6-atom Sn cluster on Si(100)-(2×1):H with one H on each dimer atom, lowest form found, unreacted with the surface / r2SCAN+rVV10 (remark: this method missed its lab check; includes a change of depth between the clusters; rests on an intact structure that is metastable against reacting with the surface) / dissociation energy into adsorbed 4-atom and 2-atom clusters: 3.06 eV
6-atom Sn nanocluster on W(110) with O occupying threefold hollows in a (2×1) superstructure at 50% of a monolayer, lowest form found, unreacted with the surface / RPBE (remark: the same calculation in r2SCAN+rVV10 missed its lab check; a larger cell may hold a lower, longer shape; the flat form isn't level) / dissociation energy into adsorbed 4-atom and 2-atom clusters: -0.05 eV
cluster of 6 Mo atoms on the bare (010) surface of α-MoO$_{3}$, lowest form found, unreacted with the surface / r2SCAN+rVV10 (remark: this method missed its lab check; an atom lies within the surface; includes a change of depth between the clusters; a larger cell may hold a lower, longer shape) / dissociation energy into adsorbed 4-atom and 2-atom clusters: -1.15 eV
adsorbed magnesium cluster of 6 atoms on clean InP(110), lowest form found, unreacted with the surface / r2SCAN+rVV10 (remark: this method missed its lab check; a larger cell may hold a lower, longer shape; rests on an intact structure that is metastable against reacting with the surface; the flat form isn't level) / dissociation energy into adsorbed 4-atom and 2-atom clusters: 1.19 eV